Calculated properties

## CdZnSSe (space group P3m1), +2.4% biaxial strain in the (0001) plane, other dimensions held
Stillinger-Weber (force field) results
remark: without LO-TO splitting
ω$_{max}$(Γ): 410 cm^-1

## ZrSe2, sheet
PET-OMat-S (machine-learned potential) results
frequency of the lowest Γ-point optical mode (negative values denote imaginary frequencies): 76.22 cm^-1

## rhombohedral Mg$_{2}$CdZn$_{3}$O$_{6}$ (space group R3), [0001] axis strained uniaxially by -1.2%
PET-OMat-S (machine-learned potential) results
remark: without LO-TO splitting
ω$_{max}$(Γ): 567 cm^-1

## GaAlN2 (space group P3m1), +0.8% biaxial strain in the (0001) plane
DFT-r2SCAN results
out-of-plane strain normal to (0001): -0.400 %

## rhombohedral Ga$_{5}$Sb$_{3}$Bi$_{2}$ (space group R3m)
DFT-PBE results
ρ: 5.987 g/cm^3
mean NN distance: 2.716 Å
unit-cell parameter a: 4.463 Å
length of lattice vector c: 54.60 Å
average distance from the Ga site to its 4 nearest neighbors: 2.732 Å

## trigonal Cu$_{3}$Se$_{2}$Te (space group P3m1)
SevenNet-l3i5 (machine-learned potential) results
ΔH$_{f}$: -0.09 eV/atom

## rhombohedral AuAlPCl (space group R3m)
rev-vdW-DF2 results
electronic density of states near the Fermi level (within about 0.2 eV): 0.255 states/eV per atom
avg. Fermi velocity v$_{F}$: 4.481 10⁵ m/s

## tetragonal TaNiAl$_{2}$ (space group I4/mmm), under 4.5 GPa
DFT-PBEsol results
electronic density of states near the Fermi level (within about 0.2 eV): 0.771 states/eV per atom
avg. Fermi velocity v$_{F}$: 2.779 10⁵ m/s